Calculated properties

Q: What does r²SCAN give for HfPd14Al [P4/mmm]?
A: The mean Bader basin volume (Hf) is 11.9 Å³, the mean Bader basin volume (Pd) is 15.9 Å³ and the mean Bader basin volume (Al) is 7.2 Å³.

Task: estimate the r²SCAN+rVV10 result for C16H8Cl2Cu2N4O2 [P-1].
Answer: mean Bader basin volume (Cu) 14.5 Å³, mean Bader basin volume (C) 8.8 Å³, mean Bader basin volume (O) 17.4 Å³, mean Bader basin volume (N) 11.4 Å³, mean Bader basin volume (H) 5.6 Å³ and mean Bader basin volume (Cl) 26.8 Å³

Task: estimate the r²SCAN result for Ba3YZr2O9 [P-3m1].
Answer: mean Bader basin volume (Ba) 23.7 Å³, mean Bader basin volume (Y) 11.7 Å³, mean Bader basin volume (Zr) 9.8 Å³ and mean Bader basin volume (O) 14.7 Å³

Task: estimate the r²SCAN result for ZrTi₂Ni₃PdAs₄ [Pm, #6].
Answer: mean Bader basin volume (Zr) 13.4 Å³, mean Bader basin volume (Ti) 10.3 Å³, mean Bader basin volume (Ni) 12.9 Å³, mean Bader basin volume (Pd) 17.8 Å³ and mean Bader basin volume (As) 20.2 Å³

Task: estimate the r²SCAN result for Y₇Ir₂S₂ [Imm2, #44].
Answer: mean Bader basin volume (Y) 18.6 Å³, mean Bader basin volume (Ir) 38.6 Å³ and mean Bader basin volume (S) 28.8 Å³

Q: What does r²SCAN give for Ta2V4Ga3C3 [C2/c]?
A: The mean Bader basin volume (Ta) is 13.6 Å³, the mean Bader basin volume (V) is 9.4 Å³, the mean Bader basin volume (Ga) is 17.7 Å³ and the mean Bader basin volume (C) is 10.7 Å³.

Task: estimate the r²SCAN result for GdZnGa [P6₃/mmc, #194].
Answer: mean Bader basin volume (Gd) 18.7 Å³, mean Bader basin volume (Zn) 19.4 Å³ and mean Bader basin volume (Ga) 23.3 Å³

Task: estimate the r²SCAN result for BaHf₂CuP₄ [Cmcm, #63].
Answer: mean Bader basin volume (Ba) 24.7 Å³, mean Bader basin volume (Hf) 13.6 Å³, mean Bader basin volume (Cu) 12.5 Å³ and mean Bader basin volume (P) 25.6 Å³

Q: What does r²SCAN+rVV10 give for C₁₄H₆BiClN₂O₄ [P1̄, #2]?
A: The mean Bader basin volume (Bi) is 19.0 Å³, the mean Bader basin volume (C) is 8.9 Å³, the mean Bader basin volume (O) is 16.2 Å³, the mean Bader basin volume (N) is 13.0 Å³, the mean Bader basin volume (H) is 5.9 Å³ and the mean Bader basin volume (Cl) is 34.7 Å³.

Q: What does r²SCAN+rVV10 give for C₁₄H₄₂CdN₄O₁₆ [C2, #5]?
A: The mean Bader basin volume (N) is 12.5 Å³, the mean Bader basin volume (H) is 3.9 Å³, the mean Bader basin volume (Cd) is 14.8 Å³, the mean Bader basin volume (C) is 6.9 Å³ and the mean Bader basin volume (O) is 17.5 Å³.

Task: estimate the r²SCAN result for Y2Ni3 [Immm].
Answer: mean Bader basin volume (Y) 15.8 Å³ and mean Bader basin volume (Ni) 18.3 Å³

Q: What does r²SCAN give for Li₂ErTmS₄ [P2/m, #10]?
A: The mean Bader basin volume (Li) is 3.9 Å³, the mean Bader basin volume (Er) is 14.4 Å³, the mean Bader basin volume (Tm) is 14.0 Å³ and the mean Bader basin volume (S) is 30.5 Å³.